Calculations on NO adsorbed on Si-terminated NiSi2(111) with rev-vdW-DF2 (remark: the surface itself rearranges) yield a shortest bond from adsorbate N to surface Si of 1.84 Å, a shortest bond from adsorbate O to surface Si of 1.73 Å and a N-O bond length within the adsorbate of 1.46 Å.
With LAK on r2SCAN geometries, we obtain for an O atom (bonded to 1 In and 2 Ga; to 2 Ga without the defect; 2.44 Å from the defect) at interstitial H (charge -1; as H on metal; nearest metals Ga at 1.8 Å, In at 1.9 Å, In at 2.7 Å, Ga at 2.9 Å and Ga at 3.4 Å) in amorphous In-Ga-O with In:Ga = 1:2 (remark: such values missed their lab check; a learned potential made the glass; usually not the lowest form at this charge; the sign means little, as η is near 1) a quadrupole coupling C_Q of ¹⁷O of 4.49 MHz.
Calculations on the reaction PH2* → PH* + H* (decomposition of an adsorbed fragment; the group's H moves to a surface Ge atom that is bonded to its site, and its P atom bonds to a surface Ge atom that is bonded to its site) at neighbouring atoms of two dimers in one row (Ge-PH2 and Ge-H) on otherwise clean Ge(001)-2×1 (2.56 nm² cell) with rev-vdW-DF2//r2SCAN+rVV10 (remark: r2SCAN+rVV10 missed its lab check on barriers) yield an activation barrier of 0.79 eV and a reverse barrier of 0.80 eV.
Calculations on an O atom (bonded to 4 In at 2.11 to 2.29 Å) in amorphous oxide with a metal composition of In:Ga:Zn = 10:1:1 (sample 2, generated by quenching, no defect introduced) with r2SCAN with semicore states (remark: such values missed their lab check; a learned potential made the glass) yield a quadrupole coupling C_Q of ¹⁷O of 2.17 MHz.
Calculations on an ordered monolayer of the amine C10H6F17N (R-NH2 → RNH2*, R = 1H,1H,2H,2H-perfluorodecyl) on bare Cu2O(111) with rev-vdW-DF2 (remark: not checked against measurements; a non-stoichiometric surface may be more stable; a small difference, which magnifies errors; at one density or more, includes a rearrangement of the surface) yield a reaction energy per added molecule (on going from 2.15 to 3.23 per nm², negative if favourable) of -2.4 eV.
Calculations on a Ga atom (neighbours O at 1.81, 1.86, 1.87 and 2.00 Å; nearest metal Ga at 2.88 Å; 2.45 Å from the defect) at an O vacancy (charge +2; the missing O was bonded to 1 In and 2 Ga; nearest metals Ga at 2.4 Å, In at 2.5 Å, Ga at 2.9 Å, Ga at 2.9 Å and Ga at 3.3 Å) in amorphous oxide with a metal composition of In:Ga:Zn = 1:4:1 with HSE06 ΔSCF on r2SCAN geometries (remark: not checked against measurements; a learned potential made the glass; without the cell's charged background, about 0.2 eV higher per unit of positive charge) yield a core-level Ga 2p binding-energy shift (relative to its element's mean in the defect-free film) of 0.96 eV.
With PBE0-D3(BJ)//ωB97X-D3(BJ), we obtain for the protolytic ligand substitution of WCl₆(g) with (CH₃)₂NNH₂(g) that produces W(CH₃N(CH₃)NH)Cl₅(g) and releases HCl(g) (remark: the same calculation in ωB97M-V missed its lab check on activation energies) an activation enthalpy at 298 K (from separated reactants, singlet path) of 59.6 kJ/mol.
Calculations on randomly placed interstitial C atoms in Cu (No. 225) (concentration of 5.8 per 100 host sites) with GGA-PBEsol yield a density of states at the Fermi level of 0.32 states/(eV atom).